the study of a defect (r2SCAN, against HSE06's band edges, with one trapped carrier's self-interaction removed) gives Li on Mg's site in MgPdF6 in R-3 a defect formation enthalpy at mid-gap E_F under the growth conditions most favourable to the defect of 0.90 eV.